Q: What does RPBE//r²SCAN+rVV10 give for the ligand transfer F* + SiCl4 → Cl* + SiFCl3, which hands Cl to the added Al atom (originally bonded to 5 F; already with 2 Cl in place of as many F) on α-AlF3(01-12) with one added AlF3 unit (1.92 nm² cell) (remark: not checked against measurements)?
A: The E_ads before reaction (negative = bound) is 0.52 eV.

Q: What does ωB97M-V/SMD//B3LYP-D4 with no outer waters give for the aqueous C7H4NO4⁻ ion (singlet, protonated at ring N; ligand, in any protonation state: dipicolinate)?
A: The energy of the highest occupied molecular orbital is -10.131 eV, the energy of the lowest unoccupied molecular orbital (which may be diffuse) is -0.281 eV, the continuum solvation free energy ΔG_solv is -284.8 kJ/mol and the molecular dipole moment referenced to the center of mass is 12.45 D.

Q: What does PBE0-D3(BJ)/SMD//B3LYP-D4 give for OH⁻ attack on the germanium model cluster GeH(GeH3)2-H in water with cleavage of the Ge–H bond (adduct-free direct pathway, 1 M etchant, 4 added explicit waters) (remark: this method missed its lab check; ωB97M-V's barriers for Ge and SiGe are far above those from measured etch rates)?
A: The ΔG‡ at 25 °C (maximum rise in G from the reactants or any prior minimum) is 122.8 kJ/mol and the common logarithm of the transition-state theory (TST) rate per bond per second in 1 molar etchant at 25 °C is -8.7.

Q: What does r²SCAN+rVV10 give for w-ZnO:Mg with Mg at 50% of cation sites, located in every other (0001) cation plane (Zn24Mg24O48 periodic cell, no epitaxial constraint, relaxed lattice)?
A: The mean Born effective charge of magnesium at right angles to the c axis is 1.80 e, the Z*33(Mg), mean, with axis 3 along c is 2.04 e, the mean Born effective charge of zinc at right angles to the c axis is 2.08 e, the Z*33(Zn), mean, with axis 3 along c is 1.91 e, the mean Born effective charge of oxygen at right angles to the c axis is -1.94 e and the Z*33(O), mean, with axis 3 along c is -1.97 e.